Computed values

r2SCAN meta-GGA gives U2Os2Zn [Immm] an electrons per atom (filled shells, U 6d) of 3.1, a band centre from the Fermi level (filled shells, U 6d) of -2.90 eV, an electrons per atom (filled shells, U 5f) of 2.9, a band centre from the Fermi level (filled shells, U 5f) of -1.09 eV, an electrons per atom (filled shells, Os 5d) of 6.8 and a band centre from the Fermi level (filled shells, Os 5d) of -2.73 eV.

r2SCAN meta-GGA gives Nb4Cr2Al3C3 [C2/c] an electrons per atom (filled shells, C 2p) of 3.2 and a band centre from the Fermi level (filled shells, C 2p) of -4.61 eV.

r2SCAN meta-GGA predicts that La2RuInC [P4/mmm] has an electrons per atom (filled shells, In 5s) of 1.2, a band centre from the Fermi level (filled shells, In 5s) of -5.55 eV, an electrons per atom (filled shells, In 5p) of 1.9, a band centre from the Fermi level (filled shells, In 5p) of -1.60 eV, an electrons per atom (filled shells, C 2p) of 3.1 and a band centre from the Fermi level (filled shells, C 2p) of -3.12 eV.

r²SCAN+rVV10 gives Ag2SnSbSe4 [I4/mmm] an electrons per atom (filled shells, Ag 4d) of 9.8, a band centre from the Fermi level (filled shells, Ag 4d) of -3.72 eV, an electrons per atom (filled shells, Sn 5s) of 1.7, a band centre from the Fermi level (filled shells, Sn 5s) of -6.32 eV, an electrons per atom (filled shells, Sn 5p) of 1.9 and an electrons per atom (filled shells, Sb 5s) of 1.9.

r²SCAN+rVV10 gives KAgTiSe3 [P21/m] an electrons per atom (filled shells, K 3p) of 6.0, a band centre from the valence band top (filled shells, K 3p) of -14.13 eV, an electrons per atom (filled shells, Ag 4d) of 9.7, a band centre from the valence band top (filled shells, Ag 4d) of -4.55 eV, an electrons per atom (filled shells, Ti 3d) of 2.6 and a band centre from the valence band top (filled shells, Ti 3d) of -2.73 eV.

r2SCAN meta-GGA gives copper nickel tin sulfide [C2] an electrons per atom (filled shells, Cu 3d) of 9.7, a band centre from the Fermi level (filled shells, Cu 3d) of -2.31 eV, an electrons per atom (filled shells, Ni 3d) of 8.5, a band centre from the Fermi level (filled shells, Ni 3d) of -2.80 eV, an electrons per atom (filled shells, Sn 5s) of 1.3 and a band centre from the Fermi level (filled shells, Sn 5s) of -8.98 eV.

r2SCAN meta-GGA predicts that CsAgIrF6 [C2] has an electrons per atom (filled shells, Cs 5p) of 6.0, a band centre from the valence band top (filled shells, Cs 5p) of -6.83 eV, an electrons per atom (filled shells, Ag 4d) of 9.9, a band centre from the valence band top (filled shells, Ag 4d) of -1.29 eV, an electrons per atom (filled shells, Ir 5d) of 6.4 and a band centre from the valence band top (filled shells, Ir 5d) of -3.22 eV.

r2SCAN meta-GGA gives NiRu3Rh2 [P-1] an electrons per atom (filled shells, Ni 3d) of 8.7, a band centre from the Fermi level (filled shells, Ni 3d) of -2.05 eV, an electrons per atom (filled shells, Ru 4d) of 7.2, a band centre from the Fermi level (filled shells, Ru 4d) of -3.28 eV, an electrons per atom (filled shells, Rh 4d) of 8.1 and a band centre from the Fermi level (filled shells, Rh 4d) of -3.50 eV.

r2SCAN meta-GGA gives Ti2CrCoRh2Al2 [P-4m2] an electrons per atom (filled shells, Rh 4d) of 8.3, a band centre from the Fermi level (filled shells, Rh 4d) of -3.53 eV, an electrons per atom (filled shells, Al 3p) of 2.5 and a band centre from the Fermi level (filled shells, Al 3p) of -3.43 eV.

r2SCAN meta-GGA predicts that Pd2PtAg2 [R-3m] has an electrons per atom (filled shells, Pd 4d) of 9.3, a band centre from the Fermi level (filled shells, Pd 4d) of -2.36 eV, an electrons per atom (filled shells, Pt 5d) of 8.9, a band centre from the Fermi level (filled shells, Pt 5d) of -3.01 eV, an electrons per atom (filled shells, Ag 4d) of 9.9 and a band centre from the Fermi level (filled shells, Ag 4d) of -4.66 eV.

r²SCAN+rVV10 predicts that AgPbPuSe3 [P21/m] has an electrons per atom (filled shells, Pu 5f) of 5.3, a band centre from the valence band top (filled shells, Pu 5f) of -0.87 eV, an electrons per atom (filled shells, Se 4p) of 4.5 and a band centre from the valence band top (filled shells, Se 4p) of -2.80 eV.

r2SCAN meta-GGA gives AgSb2As [P4mm] an electrons per atom (filled shells, Ag 4d) of 9.8, a band centre from the Fermi level (filled shells, Ag 4d) of -5.02 eV, an electrons per atom (filled shells, Sb 5s) of 1.8, a band centre from the Fermi level (filled shells, Sb 5s) of -8.98 eV, an electrons per atom (filled shells, Sb 5p) of 3.2 and a band centre from the Fermi level (filled shells, Sb 5p) of -3.05 eV.

r²SCAN+rVV10 gives K3NpV2Se6 [C2/m] an electrons per atom (filled shells, K 3p) of 6.0, a band centre from the Fermi level (filled shells, K 3p) of -14.36 eV, an electrons per atom (filled shells, Np 6d) of 2.3, an electrons per atom (filled shells, Np 5f) of 4.0, a band centre from the Fermi level (filled shells, Np 5f) of -1.08 eV and an electrons per atom (filled shells, V 3d) of 3.6.

r²SCAN+U+rVV10 predicts that Sr2MnO3Br [P4/nmm] has an electrons per atom (filled shells, Mn 3d) of 5.0, a band centre from the Fermi level (filled shells, Mn 3d) of -3.99 eV, an electrons per atom (filled shells, O 2p) of 5.2, a band centre from the Fermi level (filled shells, O 2p) of -3.07 eV, an electrons per atom (filled shells, Br 4p) of 5.7 and a band centre from the Fermi level (filled shells, Br 4p) of -3.11 eV.

r2SCAN meta-GGA predicts that CeCuGe [P63/mmc] has an electrons per atom (filled shells, Ge 4s) of 1.4, a band centre from the Fermi level (filled shells, Ge 4s) of -8.60 eV, an electrons per atom (filled shells, Ge 4p) of 3.3 and a band centre from the Fermi level (filled shells, Ge 4p) of -2.24 eV.

r2SCAN meta-GGA predicts that V3Cr2B6 [Cmmm] has an electrons per atom (filled shells, V 3d) of 3.9, a band centre from the Fermi level (filled shells, V 3d) of -3.05 eV, an electrons per atom (filled shells, Cr 3d) of 5.2, a band centre from the Fermi level (filled shells, Cr 3d) of -2.85 eV, an electrons per atom (filled shells, B 2p) of 2.6 and a band centre from the Fermi level (filled shells, B 2p) of -5.46 eV.